compound & space group & system & functional & remark & result \\
\hline
CaPd4In2Sn & R-3m & neutral Ca-on-In antisite, 32-atom cell & r²SCAN-L & - & density of states within about 0.4 eV of the Fermi level 0.342 states/eV per atom \\
La2RhNi3Si4 & P-4m2 & neutral Si vacancy (site 1 of 3), 30-atom cell & r²SCAN & - & density of states within about 0.4 eV of the Fermi level 0.592 states/eV per atom \\
HfZrIr4Zn2 & P4/mmm & - & BEEF-vdW & doubtful & density of states within about 0.4 eV of the Fermi level 0.207 states/eV per atom \\
NbCo4Ni & F-43m, #216 & - & HSE & - & density of states within about 0.4 eV of the Fermi level 0.519 states/eV per atom; spin polarisation near the Fermi level -47.60 %; largest spin moment on one atom 2.105 μB \\
triclinic CuWO4 & - & Bi substitutional on W, 1 in 4 & GGA-PBEsol & not the ground state; doubtful: the moment doesn't fit the electron count, so bands are partly filled on this k-mesh & density of states within about 0.4 eV of the Fermi level 0.318 states/eV per atom; spin polarisation near the Fermi level -19.61 %; net spin moment of the cell 2.818 μB; largest spin moment on one atom 0.631 μB \\
Ti2PdN & R-3m & neutral N vacancy, 28-atom cell & GGA-PBEsol & doubtful: the average over energy may be far from the value at the Fermi level itself, and can even change the other way & density of states within about 0.4 eV of the Fermi level 0.760 states/eV per atom \\
NpOI & P4/nmm, #129 & Te substitutional on I, 1 in 8 & HSE06+D3(BJ) & doubtful & density of states within about 0.4 eV of the Fermi level 0.323 states/eV per atom; spin polarisation near the Fermi level 99.96 % \\
L12 NbRu3 & Pm-3m & Ag substituting for Nb, 1 in 8 & r²SCAN-L & - & density of states within about 0.4 eV of the Fermi level 1.148 states/eV per atom \\
Zr3O & P6322 & Cl substituting for O, 1 in 6 & vdW-DF2 & - & density of states within about 0.4 eV of the Fermi level 0.771 states/eV per atom \\
Hf3Rh2NiInAl2 & Cm, #8 & - & mBEEF & - & density of states within about 0.4 eV of the Fermi level 0.462 states/eV per atom \\
Ca3IrSn3 & P-1, #2 & - & GGA-PBEsol & - & density of states within about 0.4 eV of the Fermi level 0.452 states/eV per atom \\
Ca2RhPt3Si4 & C222, #21 & - & GGA-PBEsol & - & density of states within about 0.4 eV of the Fermi level 0.387 states/eV per atom \\
Pt2B & P63/mmc, #194 & - & BLYP & - & density of states within about 0.4 eV of the Fermi level 0.481 states/eV per atom \\
MgRuNiGa & F-43m, #216 & neutral Ni monovacancy, 32-atom cell & vdW-DF-cx & - & density of states within about 0.4 eV of the Fermi level 0.509 states/eV per atom \\
PbGeSi3 & Imm2, #44 & - & GGA-PBEsol & - & density of states within about 0.4 eV of the Fermi level 0.072 states/eV per atom \\
TiTaNi2Al2Si2 & Pmm2 & - & HSE & - & density of states within about 0.4 eV of the Fermi level 0.428 states/eV per atom; highest zone-centre vibration of the computed cell 397.9 cm⁻¹ \\
TaZn3 & P63/mmc, #194 & Nb substitutional on Ta (site 2 of 2), 1 in 12 & r²SCAN+rVV10 & - & density of states within about 0.4 eV of the Fermi level 0.307 states/eV per atom \\
Ti2Ru3RhAl2 & Pmm2, #25 & neutral antisite Ti on the Ru sublattice (next to 2 Al and 6 Ti), 32-atom cell & r²SCAN-L & - & density of states within about 0.4 eV of the Fermi level 0.416 states/eV per atom \\
Ta2WVS8 & Pmm2, #25 & Cl substitutional on S (next to 1 Ta and 2 V), 1 in 16 & v2-sregTM & - & density of states within about 0.4 eV of the Fermi level 0.413 states/eV per atom; spin polarisation near the Fermi level -19.33 %; net spin moment of the cell 2.618 μB; largest spin moment on one atom 0.959 μB \\
Ir2Ni8Zn & C2/m, #12 & Ag substitutional on Ir, 1 in 6 & r²SCAN & - & density of states within about 0.4 eV of the Fermi level 1.015 states/eV per atom; spin polarisation near the Fermi level -49.79 %; largest spin moment on one atom 0.743 μB \\
Mg3Y3PdCuAl & P3, #143 & neutral Y self-interstitial, 27-atom cell & GGA-PBEsol & - & density of states within about 0.4 eV of the Fermi level 0.648 states/eV per atom \\
In4SbTe3 & I4/mmm, #139 & Br substitutional on Te (site 2 of 2), 1 in 12 & HISS & - & density of states within about 0.4 eV of the Fermi level 0.306 states/eV per atom \\
La6IrTe2 & P31m, #157 & Cl substitutional on Te, 1 in 6 & rev-vdW-DF2 & - & density of states within about 0.4 eV of the Fermi level 0.953 states/eV per atom \\
Nb8N & P42/mnm, #136 & W substitutional on Nb (14-fold site), 1 in 32 & DFT-LDA & - & density of states within about 0.4 eV of the Fermi level 0.859 states/eV per atom \\